Simulation summary

Crystal	System	Functional	Remark	Result
Ni-site S at the coincidence interface of NiAl(110) on O-terminated α-quartz SiO2(0001)	energetically preferred site, 1.74 nm² of interface per solute atom, 15:8 surface cells matched at 30°, mismatch strain of 2.9% and 0.8% taken up by SiO2	r²SCAN	an idealized interface, with no sites tried inside the SiO2; the partner has distorted	smallest S-Ni spacing around the S solute 2.14 Å; smallest S-Al spacing around the S solute 2.37 Å; net Bader charge of the S solute -1.30 e; Voronoi atomic volume of segregated S 18.0 Å3
S_Ni at the Σ5 (310)[001] STGB of CsCl-type NiAl	solute at its minimum-energy site, area per solute 0.78 nm²	r²SCAN	-	smallest S-Ni spacing around the S solute 2.15 Å; smallest S-Al spacing around the S solute 2.31 Å; Voronoi atomic volume of segregated S 12.4 Å3
S substitution for Si at the (011) TB in MnP-type NiSi	solute at its minimum-energy site, area per solute 0.66 nm²	r²SCAN	-	smallest S-Ni spacing around the S solute 2.21 Å; smallest S-Si spacing around the S solute 2.65 Å; net Bader charge of the S solute -0.66 e; Voronoi atomic volume of segregated S 12.5 Å3